DFT results

We ran r2SCAN on Sc3Hf2Zn3 (space group Immm, #71) and found that its mean Bader basin volume (Sc) is 12.5 Å³, its mean Bader basin volume (Hf) is 23.3 Å³ and its mean Bader basin volume (Zn) is 24.0 Å³. We ran r²SCAN shifted to the HSE06 gap with spin–orbit coupling on Ca3PbS4 (space group Pmmm, #47) and found that its theoretical onset above band gap is 0.05 eV, its onset of direct absorption at 10 per μm is 2.38 eV, its direct absorption at 589 nm is 0.82 per μm and its efficiency of an ideal solar cell 0.5 μm thick by direct absorption is 19.7 %. When ZrRuAl5 (space group P4/mmm, #123) is calculated with r2SCAN, the field gradient Vzz (Zr) is -4.74 ×10²¹ V/m², the field gradient's asymmetry (Zr) is 0.00, the quadrupole coupling size (Zr) is 20.2 MHz, the highest NQR line (Zr) is 6.05 MHz, the field gradient Vzz (Ru) is 0.06 ×10²¹ V/m² and the field gradient's asymmetry (Ru) is 0.00. We ran HSE06 on InIrSe3 (space group R-3, #148) and found that its theoretical band gap is 1.23 eV.